DFT results

| crystal | case | functional | remark | free energy of the hydrogen-transfer transition state TS2 with respect to the isolated reactants at 25 °C [kJ mol⁻¹] |
|---|---|---|---|---|
| aqueous reaction of NH3 with Si(NH2)3–NHSiH3 (a molecular model of silicon nitride) to cleave the Si–N linkage | with 3 extra explicit water molecules and 1 M etchant, via an associative route | r2SCAN-D4/SMD//B3LYP-D4 | this method missed its lab check; in ωB97M-V/SMD it lies below a neighboring minimum, so is no barrier from that side | 79.3 |